DFT results

Within r²SCAN+U+rVV10, MnNbCl6 (C2/c) is found to have a saturation magnetisation μ_0M_s of 0.23 T.
BaGa₄Al₃ (P4/mmm, no. 123) was studied in DFT-r2SCAN, where its ρλ along the worst axis equals 59.5 ×10⁻¹⁶ Ω m².
Hf₃Re₂Tl (P4/mmm, no. 123) was studied in DFT-r2SCAN, where its plasma energy equals 3.30 eV, its square root of the mean-square Fermi velocity equals 4.33 ×10⁵ m/s, its resistivity–mean free path product (ρλ) equals 21.9 ×10⁻¹⁶ Ω m², its lowest free-carrier plasma energy equals 2.20 eV, its ωp,max equals 3.73 eV and its ρλ product along the best axis equals 17.1 ×10⁻¹⁶ Ω m².
Y₃Ru₂Ge₃ (Cmcm, no. 63) was studied in DFT-r2SCAN, where its elastic shear modulus equals 61.8 GPa, its E equals 156 GPa, its Poisson's ratio equals 0.26, its ρ equals 7.10 g/cc, its K equals 108 GPa and its universal anisotropy equals 0.19.
Ta₂NbPt₃ (Pmma, no. 51) was studied in DFT-r2SCAN, where its cell volume per atom equals 16.2 A^3/atom.
Rb₂MnZrS₄ (Fddd, no. 70) was studied in r²SCAN+rVV10, where its closest Zr–S contact distance equals 2.40 angstrom, its closest Mn–S contact distance equals 2.41 angstrom and its closest Rb–S contact distance equals 3.58 angstrom.
Within DFT-r2SCAN, Ca₂Ni₃Ir (R3̄m, no. 166) is found to have a magnetization M of 0.05 μB/atom.
CuGa₅S₈ (C2, no. 5) was studied in DFT-r2SCAN, where its calculated min. direct gap equals 1.23 eV.
Na3As (P63/mmc) was studied in DFT-r2SCAN, where its m* of holes parallel to the (001) plane equals 1.4 mₑ and its mh* along c equals 5.1 mₑ.
Within DFT-r2SCAN, Ca₃Au₂Sn₄ (C2/m, no. 12) is found to have an interband imaginary permittivity ε″ at 0.5 eV of 54, an interband imaginary permittivity ε″ at 0.75 eV of 27, an interband imaginary permittivity ε″ at 1 eV of 22, an interband imaginary permittivity ε″ at 1.25 eV of 22, an interband imaginary permittivity ε″ at 1.5 eV of 27 and an interband imaginary permittivity ε″ at 2 eV of 26.
Within DFT-r2SCAN, LaPdAl (P6̄2m, no. 189) is found to have a ρλ along the worst axis of 28.8 ×10⁻¹⁶ Ω m².
Within r²SCAN+rVV10, SrIn2SnBi2 (Pmc21) is found to have a plasma energy of 2.51 eV, a square root of the mean-square Fermi velocity of 5.44 ×10⁵ m/s, a resistivity–mean free path product (ρλ) of 44.9 ×10⁻¹⁶ Ω m², a lowest free-carrier plasma energy of 2.30 eV, an ωp,max of 2.77 eV and a ρλ product along the best axis of 39.6 ×10⁻¹⁶ Ω m².